ZnNiFe4O8 (R3m, rhombohedral)
functional: r2SCAN+U
magnetic moment at the Zn site: 0.03 μ_B
magnetic moment at the Ni site: 1.67 μ_B